crystal  method  remark  result
Ga-on-Ge substitutional defect in the amorphous Ti0.50(Si,Ge)0.50 overlayer on Si0.5Ge0.5 (contact sample 3, site 13, neighbouring atoms: 8 Ti and 1 Si)  HSE06 + spin-orbit coupling  -  segregation energy relative to the bulk -0.31 eV; Φ_Bn shift -0.01 eV
Ru (11-21) grain boundary with C at interstitial site 1  r2SCAN (our DFT code, on a learned potential's structure, mesh ang: 32)  -  mean segregation energy ΔE_seg per point defect -0.52 eV; interfacial energy of the grain boundary 0.63 J m-2
Sb-doped a-Ti0.33(Si,Ge)0.67/Si0.5Ge0.5 contact sample 2 (dopant on Si site 1, plane 1, coordination: 2 Ge + 2 Si)  PET-MAD (a learned potential, unrelaxed)  -  segregation energy relative to the bulk -0.44 eV
As for Si in plane 3 (site 2, with 2 Ge and 2 Si as neighbours) at a contact of amorphous Ti0.50(Si,Ge)0.50 on Si0.5Ge0.5, sample 12  r2SCAN (our DFT code, on VASP's structure)  -  segregation energy relative to the bulk -0.65 eV; Φ_Bn shift -0.830 eV
Al-doped a-Ti0.50(Si,Ge)0.50/Si0.5Ge0.5 contact sample 14 (dopant on Si site 1, plane 4, coordination: 2 Ge + 2 Si)  r²SCAN  -  added volume ΔV from the dopant 2.22 Å³; E_res after dopant removal 0.00037 eV; absolute value of the volume change that persists after the dopant is removed 0.14 Å³
In replacing Ge in layer 1 at an amorphous Ti0.33(Si,Ge)0.67 contact to Si0.5Ge0.5 (sample 2, site 3, nearest neighbours: 1 Ti, 2 Ge, 1 Si)  HSE06 + spin-orbit coupling  -  segregation energy relative to the bulk -0.94 eV; Φ_Bn shift 0.094 eV
Σ27(115) grain boundary in Co with substitutional B at the tight site  r2SCAN (VASP, grain ang: 13.5, mesh ang: 32, relaxed ang: 9)  -  mean segregation energy ΔE_seg per point defect -1.55 eV
oxygen adlayer formed by exposing Ta(110) to 300 langmuirs of O2 at 600 K  PET-MAD (a learned potential)  -  adsorption energy E_ads of the final O adatoms -4.82 eV; average O adsorption energy -5.61 eV
Si jump along O–Si(IV)–O around site 25 (120° and 124° Si–O–Si angles) in +1.5%-strained a-SiO2 (structural model E)  HSE06 (CP2K, on relaxed structures, arrangements: 3)  -  reaction energy of the hop 0.530 eV
boron dopant replacing silicon at site 3 of atomic plane 3 (coordinated by 4 Si) at the interface between silicon and amorphous Ti0.50Si0.50, sample 7  r2SCAN (our DFT code, unrelaxed, k points: 4)  -  segregation energy relative to the bulk -0.4 eV; Φ_Bn shift 0.391 eV
O-covered Hf–Zr–Hf(0001) surface under a strain of +2%  the mean of r2SCAN and BEEF-vdW  -  O adsorption energy at 1/4 ML coverage -6.36 eV; adsorbate-induced work function change at 1/4 ML -0.25 eV; swap energy of the two topmost layers of the oxygen-covered surface 0.033 eV per atom
O/Pt/Cu/Pt(111)  the mean of r2SCAN and BEEF-vdW  -  O adsorption energy at 1/4 ML coverage -0.81 eV; adsorption energy of oxygen on increasing the coverage from 1/4 to 1/2 ML -0.25 eV; differential O adsorption energy from 1/2 to 1 ML 0.89 eV; adsorbate-induced work function change at 1/4 ML -0.06 eV; ν_⊥(O) at 1/4 ML 454 cm^-1; swap energy of the two topmost layers of the oxygen-covered surface -0.12 eV per atom
the insertion of SiH(SiH3) into H3Si-SeH  MP2 (Psi4)  -  insertion activation energy ΔE‡ -61.19 kJ mol⁻¹
Σ17(410) Cu GB (variant 2) with one Cu vacancy at the site of large atomic volume  LDA (SIESTA, on a learned potential's structure, single-ζ)  -  specific grain boundary resistance 0.127 fΩ m²
H migration along the Si⁰-Si¹⁺-O pathway at a thick Si(001)/SiO2 interface (model H, entry 29, Si-Si bond length 2.36 Å, Si-O-Si bond angle 145°)  r2SCAN (CP2K, relaxed, mesh: 3)  -  E_form vs. the atom in crystalline Si -0.03 eV
Ga-for-Si substitution in layer 2 of a-Ti0.50Si0.50/Si interface sample 7 (site 2, NN: 1 Ti + 4 Si)  a tunnelling model on HSE06 + spin-orbit coupling  -  log10 of the specific contact resistance in Ω cm² -8.72
As hopping along Si⁴⁺-O-Si⁴⁺ in amorphous SiO2, model A (across 1: Si-O-Si 119°)  HSE06 (VASP, on relaxed structures)  -  E_form vs. the atom in crystalline Si 3.38 eV
Ge hopping along O-Si⁴⁺-O at a Si(110)/SiO2 interface, model D (around 9: Si-O-Si 127° and 125°)  HSE06  -  E_form vs. the atom in crystalline Si 4.31 eV; reaction energy of the hop -1.12 eV; diffusion barrier 1.16 eV
oxygen adlayer formed by exposing Nb(110) to 3 langmuirs of O2 at 350 K  kinetic Monte Carlo on the mean of r2SCAN and BEEF-vdW  -  O coverage 0.31 ML
C hopping along O-Si⁴⁺-O at a Si(001)/SiO2 interface, model B (around 32: Si-O-Si 157° and 152°) at +4.0% strain  HSE06  -  E_form vs. the atom in crystalline Si 3.72 eV; reaction energy of the hop 0.490 eV
Si²⁺–O–Si²⁺ jump of Ga across site 19 (∠Si–O–Si = 150°) in model E of a thick Si(001)/SiO2 interface  HSE06 (CP2K, on relaxed structures, arrangements: 3, mesh: 1, spin orbit: False)  -  E_form vs. the atom in crystalline Si 2.84 eV
oxygen adlayer formed by exposing V(110) to 200 langmuirs of O2 at 400 K  the mean of r2SCAN and BEEF-vdW  a bulk oxide is more stable  adsorption energy E_ads of the final O adatoms -2.47 eV; average O adsorption energy -4.30 eV
oxygen adsorbed on a W bilayer on Mo(110) at a strain of +2%  the mean of r2SCAN and BEEF-vdW  -  O adsorption energy at 1/4 ML coverage -4.17 eV; adsorbate-induced work function change at 1/4 ML -0.07 eV; swap energy of the two topmost layers of the oxygen-covered surface 0.00 eV per atom
pathway for Si(OH)2 insertion into the H3Si-OH bond  CCSD(T) (PySCF, basis: def2-TZVPD)  -  binding energy (BE) of the intermediate complex 11.50 kJ mol⁻¹